Computed values

Within PET-MAD-S 1.6 (machine-learned potential), HfZrS₃ in C2/m (uniaxial strain ε = +1.6% along [100]) is found to have a volume of 20.2 Å³ per atom.
Within r²SCAN+rVV10, PtSe₂O₈ in C2/m is found to have a density of 4.922 g/cm³, a mean distance to the nearest neighbour of 1.698 Å, a lattice constant a of 12.68 Å, a lattice constant b of 5.392 Å, a lattice constant c of 4.747 Å and a β of the conventional cell of 90.89 °.